First-principles data

At the DFT (PBEsol) level, Ag₂CdSnTeS₂Se (space group Cm, monoclinic) shows an energy of mixing from Ag2CdSnS3Se and Ag2CdSnTe3Se in the Cm structure of 13.86 meV/atom.